Computed values

Task: estimate the B2GP-PLYP-D3(BJ)//ωB97X-D3(BJ) result for the gas-phase dissociative electron attachment e⁻ + GeEtCl → GeCl + C2H5⁻ (remark: not checked against measurements).
Answer: thermodynamic energy threshold E_thr at 0 K 2.87 eV

Q: What does PBE0-D3(BJ)//ωB97X-D3(BJ) give for the gas-phase dissociative ionization e⁻ + Mo(NtBu)2(NH2) → Mo(NtBu)(NH2)⁺ + NtBu + 2 e⁻ (remark: not checked against measurements)?
A: The thermodynamic energy threshold E_thr at 0 K is 11.10 eV.

Task: estimate the B2GP-PLYP-D3(BJ)//ωB97X-D3(BJ) result for the gas-phase dissociative electron attachment e⁻ + GeMe(OMe)3 → Ge(OMe)3⁻ + CH3 (remark: not checked against measurements).
Answer: thermodynamic energy threshold E_thr at 0 K 0.93 eV

Task: estimate the B2GP-PLYP-D3(BJ)//ωB97X-D3(BJ) result for the gas-phase dissociative electron attachment e⁻ + MoMe(CO) → MoMe⁻ + CO (remark: not checked against measurements; spin-contaminated).
Answer: thermodynamic energy threshold E_thr at 0 K 0.53 eV

Q: What does PBE0-D3(BJ)//ωB97X-D3(BJ) give for the gas-phase ion-pair process e⁻ + BH(NH₂)₂ → BH(NH₂)⁺ + NH₂⁻ + e⁻ (remark: not checked against measurements)?
A: The thermodynamic energy threshold E_thr at 0 K is 11.89 eV.

Task: estimate the CCSD(T)//ωB97X-D3(BJ) result for the gas-phase dissociative ionization e⁻ + AsEt → As + C2H5⁺ + 2 e⁻ (remark: not checked against measurements).
Answer: thermodynamic energy threshold E_thr at 0 K 10.23 eV

Q: What does PBE0-D3(BJ)//ωB97X-D3(BJ) give for the gas-phase dissociative ionization e⁻ + InMe(OH)2 → InMe(OH)⁺ + OH + 2 e⁻ (remark: not checked against measurements)?
A: The thermodynamic energy threshold E_thr at 0 K is 10.24 eV.

Task: estimate the r2SCAN-D4//ωB97X-D3(BJ) result for the gas-phase dissociative ionization e⁻ + B(NMe2) → B + NMe2⁺ + 2 e⁻ (remark: not checked against measurements; a ground state's spin is unsure; the ion is taken intact, though it has a lower isomer).
Answer: thermodynamic energy threshold E_thr at 0 K 13.58 eV

Task: estimate the PBE0-D3(BJ)//ωB97X-D3(BJ) result for the gas-phase dissociative ionization e⁻ + IrMeCl2 → IrMeCl + Cl⁺ + 2 e⁻ (remark: not checked against measurements; a ground state's spin is unsure).
Answer: thermodynamic energy threshold E_thr at 0 K 16.68 eV

Task: estimate the B2GP-PLYP-D3(BJ)//ωB97X-D3(BJ) result for F⁺ fragment ion production via e⁻ + AlFCl₂ → AlCl₂ + F⁺ + 2e⁻ in the gas phase (remark: not checked against measurements).
Answer: thermodynamic energy threshold E_thr at 0 K 23.92 eV

Q: What does CCSD(T)//ωB97X-D3(BJ) give for the gas-phase dissociative ionization e⁻ + Sb(OMe) → Sb⁺ + OCH3 + 2 e⁻ (remark: not checked against measurements; an atom's spin-orbit lowering may be too small)?
A: The thermodynamic energy threshold E_thr at 0 K is 11.16 eV.

Q: What does PBE0-D3(BJ)//ωB97X-D3(BJ) give for the gas-phase dissociative ionization e⁻ + BHMeCl → BHMe⁺ + Cl + 2 e⁻ (remark: not checked against measurements)?
A: The thermodynamic energy threshold E_thr at 0 K is 12.37 eV.

Task: estimate the ωB97M-V//ωB97X-D3(BJ) result for the gas-phase ion-pair formation e⁻ + RhMe(CO) → Rh(CO)⁺ + CH3⁻ + e⁻ (remark: not checked against measurements; unsure, as CCSD(T) disagrees).
Answer: thermodynamic energy threshold E_thr at 0 K 9.75 eV

Q: What does CCSD(T)//ωB97X-D3(BJ) give for the gas-phase electron-impact dissociative ionization e + RuS₂ → RuS⁺ + S + 2e (remark: not checked against measurements; a large triples correction; a ground state's spin is unsure)?
A: The thermodynamic energy threshold E_thr at 0 K is 12.13 eV.

Q: What does ωB97M-V//ωB97X-D3(BJ) give for the gas-phase dissociative ionization e⁻ + MoO(OEt) → MoO + OEt⁺ (rearranged) + 2 e⁻ (remark: not checked against measurements)?
A: The thermodynamic energy threshold E_thr at 0 K is 10.73 eV.

Q: What does ωB97M-V//ωB97X-D3(BJ) give for the F⁻ + GeO⁺ ion-pair channel of gas-phase GeOF under electron impact (remark: not checked against measurements)?
A: The thermodynamic energy threshold E_thr at 0 K is 9.96 eV.

Q: What does CCSD(T)//ωB97X-D3(BJ) give for dissociative electron capture by gaseous CClI₂ to give CClI + I⁻ (remark: not checked against measurements)?
A: The thermodynamic energy threshold E_thr at 0 K is -1.25 eV.

Q: What does ωB97M-V//ωB97X-D3(BJ) give for the gas-phase electron-impact dissociative ionization e + CCl₂Br → CClBr⁺ + Cl + 2e (remark: not checked against measurements)?
A: The thermodynamic energy threshold E_thr at 0 K is 11.88 eV.

Task: estimate the r2SCAN-D4//ωB97X-D3(BJ) result for the gas-phase dissociative electron attachment e⁻ + HfCp2H2 → HfCpH2⁻ + Cp (remark: not checked against measurements; a ground state's spin is unsure).
Answer: thermodynamic energy threshold E_thr at 0 K 4.33 eV

Task: estimate the PBE0-D3(BJ)//ωB97X-D3(BJ) result for the gas-phase dissociative ionization e⁻ + c-C2H4O → C2H3O (SMILES [CH]1CO1) + H⁺ + 2 e⁻ (parent molecule: ethylene oxide).
Answer: thermodynamic energy threshold E_thr at 0 K 17.90 eV

Q: What does r2SCAN-D4//ωB97X-D3(BJ) give for the gas-phase ion-pair formation e⁻ + BH2(OSiMe3) → BH(OSiMe3)⁺ + H⁻ + e⁻ (remark: not checked against measurements)?
A: The thermodynamic energy threshold E_thr at 0 K is 9.24 eV.

Task: estimate the B2GP-PLYP-D3(BJ)//ωB97X-D3(BJ) result for H⁺ fragment ion production via e⁻ + RuH₄ → RuH₃ + H⁺ + 2e⁻ in the gas phase (remark: not checked against measurements).
Answer: thermodynamic energy threshold E_thr at 0 K 16.52 eV

Q: What does B2GP-PLYP-D3(BJ)//ωB97X-D3(BJ) give for dissociative electron capture by gaseous SnFBr to give SnBr + F⁻ (remark: not checked against measurements)?
A: The thermodynamic energy threshold E_thr at 0 K is 1.66 eV.

Q: What does PBE0-D3(BJ)//ωB97X-D3(BJ) give for the gas-phase dissociative ionization e⁻ + n-C4H10 → CH3CHCH2CH3⁺ + H + 2 e⁻ (parent molecule: butane)?
A: The thermodynamic energy threshold E_thr at 0 K is 11.17 eV.